Calculated properties

optB88-vdW//rev-vdW-DF2 gives the reaction Co(acac)3(g) + 1/3 Si3H8(g) → CoSi(s) + 9/4 CH3CHCHC(CH3)O(g) + 15/4 CO(g) + 17/6 H2(g) (acac: acetylacetonate) (remark: this method missed its lab check, putting depositions too far uphill) a ΔE_el for the reaction of 5.28 eV, a reaction Gibbs energy at 200 °C with all gaseous species at partial pressures of 1 bar of -1.00 eV, a reaction Gibbs energy at 300 °C with all gaseous species at partial pressures of 1 bar of -2.14 eV and a reaction Gibbs energy at 400 °C with all gaseous species at partial pressures of 1 bar of -3.28 eV.
r2SCAN (VASP) gives aluminum occupying the silicon site at a fault with the (4,1) stacking sequence on the (0001) plane of SiC (space group No. 186) (polytype 4H, Zhdanov numbers along the outward normal of the Si face, net charge -1) (remark: not checked against measurements; uncertain by about 0.005 eV from the potential step across the fault) a segregation energy (on the site nearest the fault plane, negative if bound, from the bulk's hexagonal site, from the side of the polar fault on which the guest's energy is lower) of 0.014 eV and a segregation energy (on the lowest site near the fault, negative if bound, from the bulk's hexagonal site, from the side of the polar fault on which the guest's energy is lower) of -0.065 eV.
r2SCAN-D4//ωB97X-D3(BJ) gives the gas-phase dissociative electron attachment e⁻ + GaHEt → GaH⁻ + C2H5 (remark: not checked against measurements) a thermochemical onset at 0 K of 0.99 eV.
r2SCAN-D4/SMD//B3LYP-D4 predicts that aqueous-phase Si–N bond rupture by H3PO4 at a corner Si(NH2)-NH linkage (silicon nitride modelled as a Si4(NH)6 cage with H on its other corners) (3 more waters included explicitly, 1 mol dm⁻³ etchant, proceeds directly with no adduct) (remark: this method missed its lab check; the change with temperature is unreliable; ωB97M-V's Si-N barriers are far below those from measured etch rates) has a log10(k_Eyring/s⁻¹) per bond at 80 °C with 1 mol/L etchant of 9.5 and a log10(k_Eyring/s⁻¹) per bond at 160 °C with 1 mol/L etchant of 8.9.